First-principles data

formula  space group  theory  formation energy [eV/atom]
hexagonal MgNi2Al  P63/mmc, No. 194  PBEsol  -0.32